Calculated properties

Q: What does r2SCAN on r2SCAN+rVV10 geometries give for the adsorbed product of the step O-Hf(MeCp)2(OMe)* + NH3 → O-Hf(MeCp)2(NH2)* + MeOH (earlier: Hf(MeCp)2Me(OMe) binds at O-H and loses Me as CH4) on α-cristobalite SiO2(101) with 4.9 single silanols per nm² (coverage 0.61 per nm²) (remark: the product may have lower forms)?
A: The adsorbate-induced vacuum level shift relative to the adsorbate-free surface is -0.89 eV.